Calculated properties

clean Co(0001) surface, surface Co atom (bonded to 9 Co, and to Cl and Hf of the adsorbate; 0.1 Å above the adsorbate-free surface's top heavy atom) beside the adsorbed product of the step HfCl4 → HfCl3* + Cl*, coverage 1.19 per nm² | r2SCAN+rVV10 (remark: the product may have lower forms) | shortest Co–Co bond: 2.46 Å | d_max(Co–Co): 2.51 Å | bond length between surface Co and adsorbate Cl: 2.62 Å | bond length between surface Co and adsorbate Hf: 3.13 Å